Simulation summary

r²SCAN+rVV10 predicts that Cs2HgSe2 (Pbam, no. 55) has an electric field gradient Vzz at Hg of -72.4 ×10²¹ V/m² and a ηQ(Hg) of 0.02.
r2SCAN gives AuCd2Na3O6 (C2/m, no. 12) an electric field gradient Vzz at Au of -2.58 ×10²¹ V/m², a ηQ(Au) of 0.06, a magnitude of the Au quadrupole coupling constant of 34.1 MHz and a highest-frequency Au NQR line of 17.0 MHz.
r2SCAN gives AuNiZn2 (I4/mmm, no. 139) an electric field gradient Vzz at Au of 11.2 ×10²¹ V/m² and a ηQ(Au) of 0.00.
r2SCAN predicts that SrPtAuSn2 (P4/nmm) has an electric field gradient Vzz at Pt of -2.05 ×10²¹ V/m² and a ηQ(Pt) of 0.00.
r2SCAN predicts that IrRh5Zr6 (Immm, no. 71) has an electric field gradient Vzz at Ir of 2.03 ×10²¹ V/m², a ηQ(Ir) of 0.32, a magnitude of the Ir quadrupole coupling constant of 40.0 MHz and a highest-frequency Ir NQR line of 20.4 MHz.
r2SCAN gives Zr3Ru2Ir (P4/mmm) an electric field gradient Vzz at Ru of 0.03 ×10²¹ V/m², an electric field gradient Vzz at Ir of -8.09 ×10²¹ V/m², a ηQ(Ir) of 0.00, a magnitude of the Ir quadrupole coupling constant of 160 MHz and a highest-frequency Ir NQR line of 79.8 MHz.
r2SCAN gives IrNi6V2 (C2/m, no. 12) an electric field gradient Vzz at Ir of -21.3 ×10²¹ V/m² and a ηQ(Ir) of 0.22.
r2SCAN predicts that CuNiPt2 (P4/mmm, no. 123) has an electric field gradient Vzz at Pt of 5.18 ×10²¹ V/m² and a ηQ(Pt) of 0.31.
r²SCAN+rVV10 gives AuSbSe (Pc, no. 7) an electric field gradient Vzz at Au of 25.8 ×10²¹ V/m², a ηQ(Au) of 0.34, a magnitude of the Au quadrupole coupling constant of 341 MHz and a highest-frequency Au NQR line of 174 MHz.
r2SCAN gives AuNiPd4 (Pmmm, no. 47) an electric field gradient Vzz at Ni of -2.39 ×10²¹ V/m², a ηQ(Ni) of 0.85, a magnitude of the Ni quadrupole coupling constant of 9.38 MHz, a highest-frequency Ni NQR line of 5.22 MHz, an electric field gradient Vzz at Au of -2.70 ×10²¹ V/m² and a ηQ(Au) of 0.62.
r2SCAN predicts that Zr3Rh2PtZn3 (P-62m) has an electric field gradient Vzz at Pt of 13.7 ×10²¹ V/m² and a ηQ(Pt) of 0.00.
r²SCAN+rVV10 predicts that CsGdHgSe3 (Cmcm, no. 63) has an electric field gradient Vzz at Hg of -19.0 ×10²¹ V/m², a ηQ(Hg) of 0.27, a magnitude of the Hg quadrupole coupling constant of 178 MHz and a highest-frequency Hg NQR line of 89.9 MHz.
r²SCAN+rVV10 gives AsAuCsRb (P21/m, no. 11) an electric field gradient Vzz at Au of -53.5 ×10²¹ V/m², a ηQ(Au) of 0.01, a magnitude of the Au quadrupole coupling constant of 708 MHz and a highest-frequency Au NQR line of 354 MHz.
r2SCAN predicts that Sr3PtZn (P21/m) has an electric field gradient Vzz at Pt of -13.3 ×10²¹ V/m² and a ηQ(Pt) of 0.83.
r²SCAN+rVV10 gives IrLa6Sb2 (P-62m, no. 189) an electric field gradient Vzz at Ir of 23.0 ×10²¹ V/m², a ηQ(Ir) of 0.33, a magnitude of the Ir quadrupole coupling constant of 454 MHz, a highest-frequency Ir NQR line of 231 MHz, an electric field gradient Vzz at Sb of 1.45 ×10²¹ V/m² and a ηQ(Sb) of 0.56.
r2SCAN gives B2Mg2PtRh5 (P4/mbm, no. 127) an electric field gradient Vzz at Pt of 12.5 ×10²¹ V/m² and a ηQ(Pt) of 0.00.
r2SCAN gives Pt5AuZn4 (P4/mmm) an electric field gradient Vzz at Au of -2.02 ×10²¹ V/m², a ηQ(Au) of 0.00, a magnitude of the Au quadrupole coupling constant of 26.8 MHz and a highest-frequency Au NQR line of 13.4 MHz.
r2SCAN predicts that GaPt2ScSr (I-4m2, no. 119) has an electric field gradient Vzz at Pt of 31.5 ×10²¹ V/m² and a ηQ(Pt) of 0.91.
r2SCAN predicts that Y2NiPt (Pmn21) has an electric field gradient Vzz at Pt of -17.2 ×10²¹ V/m² and a ηQ(Pt) of 0.99.
r2SCAN predicts that AuBa2Pt3Si4 (P-4m2, no. 115) has an electric field gradient Vzz at Au of 7.04 ×10²¹ V/m² and a ηQ(Au) of 0.00.
r²SCAN+rVV10 gives Cs4AgAuP2 (C2/m) an electric field gradient Vzz at Au of -59.6 ×10²¹ V/m², a ηQ(Au) of 0.00, a magnitude of the Au quadrupole coupling constant of 789 MHz and a highest-frequency Au NQR line of 394 MHz.
r2SCAN predicts that IrMgPtTi (I-4m2, no. 119) has an electric field gradient Vzz at Pt of 10.6 ×10²¹ V/m² and a ηQ(Pt) of 0.00.
r²SCAN+rVV10 gives FrAuPuSe3 (Cmcm) an electric field gradient Vzz at Au of -11.5 ×10²¹ V/m², a ηQ(Au) of 0.12, a magnitude of the Au quadrupole coupling constant of 153 MHz and a highest-frequency Au NQR line of 76.5 MHz.
r2SCAN gives GaIrMnTi (I-4m2, no. 119) an electric field gradient Vzz at Mn of -0.76 ×10²¹ V/m².